AuAgI₂ [I-42d]; r²SCAN+rVV10; net magnetic moment: 0.00 μB per atom
chalcopyrite AgInSe2 [I-42d]; r²SCAN+rVV10; net magnetic moment: 0.00 μB per atom
Bi₅Hg₂Li₅ [I4mm]; r²SCAN+rVV10; formation energy: -0.33 eV per atom
MoLi₆N₄ [P4₂/nmc]; r²SCAN; calculated least direct gap: 3.13 eV
ZnMgO₂ [F-43m]; r²SCAN+rVV10; volume: 11.7 Å³ per atom
vacancy-ordered double perovskite cesium platinum iodide; r²SCAN+rVV10; formation energy: -0.97 eV per atom
Y2ThRh9H3 [P-3m1]; r²SCAN; resistivity at 300 K of a square wire 8 nm wide in r2SCAN: 32.6 μΩ cm
Re₃Se₄Cl [P-1]; r²SCAN+rVV10; hole mass in the heaviest direction: 1.92 mₑ; holes' distance to the next band at their edge: 0.14 eV; electrons' least distance to the next band, among the states near their edge: 0.35 eV; holes' least distance to the next band, among the states near their edge: 0.03 eV; mean electron mass within the layers: 1.35 mₑ
Tl2Po2O5 [I-4m2]; r²SCAN, of the electrons alone, at long wavelengths; birefringence: 0.180; refractive index: 2.570
Zn₂CaN₂ [P-3m1]; r²SCAN+rVV10 with independent particles and HSE06's gap, at long wavelengths; long-wave birefringence by independent particles: 0.073; long-wave refractive index by independent particles: 2.49
Cd₅Ca₂Si [P4/mmm], wavelength: 532, thickness: 10; GGA-PBEsol; chroma C*: 1; share of sunlight that a flat surface absorbs: 20 %; transmittance of daylight through a film 10 nm thick: 30 %; width of the hyperbolic range of photon energy: 0.00 eV; contrast of the reflectance between polarisations at 532 nm: 9 points
SnHgNa₂ [Cmcm]; r²SCAN+rVV10; net magnetic moment: 0.00 μB per atom